Calculated properties

Zr2InN [#194], uniaxial strain ∥ [0001]: -0.5%
functional: r²SCAN
calculated electronic band gap: 0.0 eV

PtNb2Se6 [#12]
functional: MS1
calculated electronic band gap: 0.0 eV

Y7LuC3N [#160]
functional: r2SCAN+SOC
calculated electronic band gap: 0.0 eV

Cu2TlAlSe4 [#5]
functional: HSE
calculated electronic band gap: 0.7 eV

ZrNbSiGe [#47]
functional: GGA-PBEsol
calculated electronic band gap: 0.0 eV

CoFe4Ni3 [C2]
functional: HSE
calculated electronic band gap: 0.0 eV

VPd2Ge [#139]
functional: r²SCAN
remark: not the ground state
calculated electronic band gap: 0.0 eV

Mg3Zn3S4Te2 [#156]
functional: LC-ωPBE
calculated electronic band gap: 5.8 eV